Calculated properties

formula	space group	theory	result
C7H9N	P43	r2SCAN+rVV10	mean Bader effective charge QB of C 0.01 e; mean Bader effective charge QB of H 0.12 e; mean Bader effective charge QB of N -1.15 e
Ba2Y2Bi2S	I4/mmm	r2SCAN+rVV10	mean Bader effective charge QB of Ba 1.18 e; mean Bader effective charge QB of Y 1.59 e; mean Bader effective charge QB of Bi -1.89 e; mean Bader effective charge QB of S -1.76 e
PdCrO4	I41md	DFT-r2SCAN	mean Bader effective charge QB of Pd 1.61 e; mean Bader effective charge QB of Cr 2.09 e; mean Bader effective charge QB of O -0.92 e
Na2UCl6	P42/mnm	r2SCAN+U	mean Bader effective charge QB of Na 0.89 e; mean Bader effective charge QB of U 2.46 e; mean Bader effective charge QB of Cl -0.71 e
Rb2AcUS4	P2/m	r2SCAN+rVV10	mean Bader effective charge QB of Rb 0.80 e; mean Bader effective charge QB of Ac 2.03 e; mean Bader effective charge QB of U 1.94 e; mean Bader effective charge QB of S -1.39 e
Sc8Te	I4/mmm	DFT-r2SCAN	mean Bader effective charge QB of Te -1.85 e
TiW	Cmmm	DFT-r2SCAN	mean Bader effective charge QB of Ti 1.02 e; mean Bader effective charge QB of W -1.02 e
NbV2W3Mo6	Cmmm	DFT-r2SCAN	mean Bader effective charge QB of Nb 0.37 e; mean Bader effective charge QB of V 0.54 e; mean Bader effective charge QB of W -0.10 e; mean Bader effective charge QB of Mo -0.19 e